Calculated properties

amorphous indium zinc oxide with an atomic In:Zn ratio of 1:5, O atom (neighbours Zn at 1.95 Å (which has 4 O), Zn at 1.99 Å (4 O), Zn at 1.99 Å (4 O), Zn at 2.05 Å (5 O)), quenched, defect-free, sample ID 5, 1 eV broadening applied, energy calibrant: measured ZnO peak by LAK with a full core hole on r2SCAN geometries (remark: not checked against measurements; a learned potential made the glass) => cross section at the 1st of 3 maxima in the O K-edge NEXAFS spectrum 1.14 Mb, cross section at the 2nd of 3 maxima in the O K-edge NEXAFS 0.72 Mb, O K-edge XAS peak height (absolute cross section, 3rd of 3 peaks) 0.47 Mb
Pb2ZrTiO6 (R3m), Sc on Zr's site by HSE06 (remark: this charge state isn't settled) => closest scandium–oxygen distance, charge state +3 1.99 Å, Sc off-site displacement, q = +3 0.34 Å, closest scandium–oxygen distance, charge state -1 2.02 Å, Sc off-site displacement, q = -1 0.10 Å
amorphous In-Ga-Zn-O (In:Ga:Zn = 2:1:2), In atom (bonded to 6 O; 3.58 Å from the defect) at interstitial H (charge -1; as a hydroxyl; nearest metals In at 2.6 Å, In at 2.6 Å, Zn at 2.8 Å, In at 2.9 Å and Zn at 3.1 Å) by r2SCAN (remark: not checked against measurements; a learned potential made the glass; it may ionize in a larger cell; metals trap two of the electrons, and in HSE06 such forms are almost never as stable as charge +1; without the cell's charged background, about 0.2 eV higher per unit of positive charge; with the core hole its sign may differ) => initial-state contribution to the In 1s binding energy shift from the average over In atoms in the defect-free film 0.06 eV, In 1s binding energy shift without final-state effects, relative to the same atom in the absence of the defect 0.15 eV
β-Si3N4(0001), bare and reconstructed, one impact of a neutral 25 eV H atom, at normal incidence, lateral offsets 1.78 Å from N (0.8 Å down from the top) and 0.46 Å from Si (1.9 Å down from the top), surface at 0 K by r2SCAN molecular dynamics (remark: not checked against measurements; one trajectory, not a mean) => kinetic energy of the scattered H 22.87 eV, E_f/E_i of the scattered H 91.5 %, outgoing angle of the reflected hydrogen atom with respect to the surface normal 66 deg, angle through which the reflected H projectile is deflected from its original direction 114 deg
ordered Hf0.5Zr0.5O2 (#7), complex of H in an interstitial position and Al incorporated on the Hf sublattice, polar orthorhombic phase, Hf and Zr in alternate (001) planes, charge -1, spin 1/2, about C1 symmetry, nucleus: Al with 6 O at 1.88 to 2.04 Å, part of the defect, 3.96 Å from the atom with the most spin by HSE06 (remark: this charge is never the stable one; the isotropic part lacks core polarization) => ²⁷Al Fermi contact coupling A_iso 0.23 MHz, ²⁷Al dipolar hyperfine coupling b (A_∥ = a_iso + 2b) 0.19 MHz
initially bare Si-Co-Si-trilayer-terminated CoSi2(111) after adsorption of 0.9 I per nm², surface area of 1.10 nm² per cell by RPBE//r2SCAN+rVV10 => Φ 4.83 eV, change in surface work function compared with the surface before modification -0.22 eV
Ta2C (tantalum carbide) (#164), vacancy-assisted Mg migration, replacing tantalum, with a tantalum-site vacancy as its partner by optB86b-vdW on r2SCAN geometries (remark: the same calculation in r2SCAN missed its lab check) => activation energy for diffusion with a frozen-in vacancy concentration 2.78 eV
H-saturated Ge(110) (one H bonded to each top Ge atom) after 4.4 H per nm² has been adsorbed, removal of one surface atom as GeH4(g), surface area of 1.36 nm² per cell by rev-vdW-DF2//r2SCAN+rVV10 (remark: not checked against measurements; a rebuilt layer, which a real surface needn't reach; an upper bound) => minimum removal energy over the sites sampled, any ligands coming from the surface 0.57 eV